Simulation summary

According to r2SCAN+rVV10, the cesium yttrium telluride CsYTe4 (P4/mcc, #124) has a magnetization M of 0.00 μ_B/atom.